{"formula": "interstitially incorporated Ir in amorphous ZrSiO4", "case": "charge state +2, ground-state site in each structural model, averaged over models", "xc": "r2SCAN", "remark": "a learned potential made the glass", "QB(Ir) [e]": 1.04, "net spin moment [μ_B]": 1}